Relaxed structures from a DFT study of the gas-phase oxidative addition Ru(CO)4 + HBr → RuHBr(CO)4

They can include metastable forms and fragments. Learned potentials proposed many of the starting structures.

A free molecule (1 Br, 4 C, 1 H, 4 O and 1 Ru atoms, singlet), relaxed in ωB97X-D3(BJ):
11
pbc="F F F"
Ru 0.166 0.065 0.042
Br 0.438 1.941 1.722
C 0.271 1.483 -1.308
O 0.397 2.323 -2.054
C 0.139 -1.34 -1.233
O 0.151 -2.183 -2
C 0.564 -1.119 1.552
O 0.858 -1.76 2.437
C -1.825 0.203 0.371
O -2.931 0.31 0.582
H 1.771 0.078 -0.111

The reactants' complex (1 Br, 4 C, 1 H, 4 O and 1 Ru atoms, singlet), relaxed in ωB97X-D3(BJ):
11
pbc="F F F"
Ru 0.037 -0.044 0.122
C 0.704 -0.365 1.882
O 1.043 -0.688 2.929
C 1.68 -0.766 -0.635
O 2.643 -1.172 -1.086
C -0.985 -1.296 -0.895
O -1.586 -2.139 -1.39
C -1.604 0.687 0.875
O -2.56 1.13 1.307
Br 0.616 2.337 -0.91
H 0.012 2.318 -2.201
